Computed values

## ZnAg3 (P63/mmc, hexagonal)
PBEsol+D3(BJ) results
density of states within about 0.2 eV of the Fermi level: 0.264 states/eV per atom